DFT results

VSi2 (P6222), interstitial H, most stable site, H taken from H2 gas by PBEsol on rescaled r²SCAN geometries (remark: not checked against measurements) -> heat of solution without zero-point correction 0.71 eV, ΔE_sol (with r2SCAN ZPE correction) 0.80 eV
gas-phase dissociation GaBr3(NHMe2) → GaBr3 + HNMe2 by PBE0-D3(BJ)//ωB97X-D3(BJ) (remark: not checked against measurements) -> 0 K bond dissociation energy 1.53 eV
a-InGaZnO (In:Ga:Zn = 2:1:3) with one O atom replaced by N, charge state -1, nitride ion, bond lengths N–Ga 1.87 Å and N–Zn 1.93, 1.94 and 1.97 Å by r2SCAN (remark: a learned potential made the glass) -> maximum harmonic wavenumber ν̃_max of the defect atoms, host held fixed 676 cm⁻¹, Bader effective charge of that N -1.56 e
amorphous InGaZnO₄ surface with an OH density of 6.9 nm⁻², reaction O-H* + Ru(EtCp)2 → O-Ru(EtCp)* + EtCpH (Ru(EtCp)2 = bis(ethylcyclopentadienyl)ruthenium) at a full inhibitor layer of butanethiol (bound by BuSH + OH* → C4H9S* + H2O; 5.2 per nm²), less one molecule per cell,, surface cell area 1.16 nm², p = 10 Pa by transition-state theory on optB88-vdW//r²SCAN+rVV10 (remark: not checked against measurements; a higher saddle may lie on the way; a lower path may exist; a spectator ligand has slipped on or left its metal; one patch of a glass that a learned potential made; the reference layer relaxed to a lower form; the slab has a lower form; with estimated vibrations) -> Arrhenius activation energy of the surface reaction starting from the adsorbed state at 250 °C 3.95 eV, log k (base 10, k in s⁻¹) for the surface reaction from the adsorbed state at 250 °C -25.3, log10(k_rev/s⁻¹) at 250 °C 11.3, log10 of the reactive uptake coefficient at 250 °C -35.2